Ca2MnNi4Ge3 (C222), Sr substituting for Ca, 1 in 6 by SevenNet-l3i5 (machine-learned potential) (remark: not the ground state) -> substitution energy E_sub 0.47 eV
hexagonal Ti₃Ni₂Au₃ (P-62m, #189), Hf_Ti defect, 1 in 9 by PET-OMAD-S (machine-learned potential) -> substitution energy E_sub -0.24 eV
monoclinic CsAuZnTe₂ (C2/m, #12), Cu_Zn defect, 1 in 6 by SevenNet-0 (machine-learned potential) -> substitution energy E_sub 0.75 eV
Cu2Sb-type MnAlGe, As_Al defect, 1 in 8 by mBEEF (remark: doubtful: it includes the strain energy of another functional's geometry) -> substitution energy E_sub 1.28 eV
MgPt5P (P4/mmm), Cl substituting for P, 1 in 4 by SevenNet-0 (machine-learned potential) -> substitution energy E_sub 4.89 eV
monoclinic HfSi₂ (C2/c, #15), Ni_Hf defect, 1 in 10 by DFT-PBEsol -> substitution energy E_sub 2.47 eV
orthorhombic Ca₂MgAsSb (Cmc2₁, #36), Sc_Ca defect (9-fold site), 1 in 12 by PET-OMat-S (machine-learned potential) -> substitution energy E_sub 0.61 eV
orthorhombic ScNbO₄ (Pnc2, #30), Ge_Nb defect, 1 in 8 by DFT-PBEsol -> substitution energy E_sub 6.02 eV
Bi2Pt2O7 (Fd-3m), Cr substituting for Pt, 1 in 8 by DFT-HSE06 (remark: doubtful: it includes the strain energy of another functional's geometry) -> substitution energy E_sub -3.66 eV
triclinic TeI₄ (P-1, #2), S_I defect (1-fold site), 1 in 24 by DFT (LDA) (remark: doubtful: it includes the strain energy of another functional's geometry) -> substitution energy E_sub 1.72 eV
cubic VPdNi₄ (F-43m, #216), Zn_Pd defect, 1 in 4 by DFT-HSE06 -> substitution energy E_sub -0.05 eV
monoclinic MgZn₂Te₃ (Cc, #9), I_Te defect (site 3 of 3), 1 in 18 by DFT-PBEsol -> substitution energy E_sub 1.16 eV
triclinic GaB₅P₆ (P1, #1), Hg_B defect (site 3 of 5), 1 in 10 by DFT-PBEsol (remark: doubtful: it relaxed to a cell whose proportions differ from the given one's by over 8%) -> substitution energy E_sub 3.00 eV
tetragonal Sc₆ZrSe₈ (I4/mmm, #139), Te_Se defect (6-fold site), 1 in 16 by PET-MAD-S 1.6 (machine-learned potential) -> substitution energy E_sub 1.47 eV
kesterite-type Cu₂ZnSnS₄, Pb_Zn defect, 1 in 4 by r2SCAN+rVV10 -> substitution energy E_sub 1.95 eV
Cu3SbS4 (P-43m), Zn substituting for Cu, 1 in 12 by DFT-PBEsol -> substitution energy E_sub -0.62 eV